{"compound": "bare W(100)", "system": "one impact of a neutral 15 eV He atom, incident along the normal, on a line that passes 1.86 Å from W at the top and 1.91 Å from W at the top, slab at 0 K, depths below the host's highest atom, negative above it", "method": "r2SCAN molecular dynamics", "remark": "one trajectory, not a mean", "change in potential energy ΔU at t = 0.5 fs [eV]": 0.06, "change in potential energy ΔU at t = 2.9 fs [eV]": 0.22, "change in potential energy ΔU at t = 5.4 fs [eV]": 0.60, "change in potential energy ΔU at t = 7.8 fs [eV]": 1.38, "change in potential energy ΔU at t = 10.4 fs [eV]": 2.93, "change in potential energy ΔU at t = 13.2 fs [eV]": 5.36}